* 18R-ZnS [No. 160]: DFT-LDA theoretical E_gap 2.0 eV [expt.: ZnS (β, zincblende, F-43m): band gap = 3.84 eV]
* monoclinic MgBe2S3 [No. 9]: GGA-PBEsol theoretical E_gap 2.9 eV
* rhombohedral SrPb3S4 [No. 166], +0.5% uniaxial strain along [1-100]: HSE theoretical E_gap 1.5 eV
* rhombohedral FeCo4 [No. 166], on the lattice of IrCo4: HSE theoretical E_gap 0.0 eV
* cubic CoNi3Si8 [No. 221]: GGA-PBEsol theoretical E_gap 0.0 eV
* trigonal Ga2Al2N3P [No. 156]: DFT-LDA theoretical E_gap 0.0 eV
* orthorhombic Ga4NP3 [No. 38]: HSE12 theoretical E_gap 0.2 eV
* Cs2Li3I5 [C2/m], at 8 GPa: N12-SX theoretical E_gap 4.2 eV
* orthorhombic Sn3Si7 [No. 44]: HSE theoretical E_gap 0.0 eV
* tetragonal Li2InGaSe4 [No. 82], on the lattice of Li2InGaS4: HSE theoretical E_gap 3.3 eV
* monoclinic BiSbSe2Te [No. 11]: vdW-DF-cx theoretical E_gap 0.3 eV [expt.: BiSbSe2Te (phase not stated): band gap = 0.3 eV (single crystal, approximate, bulk gap of topological insulator)]
* Al4Se3S3 [Cm]: DFT-LDA theoretical E_gap 1.4 eV